PBEsol gives the Au<sub>Pt</sub> defect in lutetium platinum arsenide (LuPtAs) in P6<sub>3</sub>/mmc (1 of 12 replaced) a density of states within about 0.4 eV of the Fermi level of 0.265 states/eV per atom.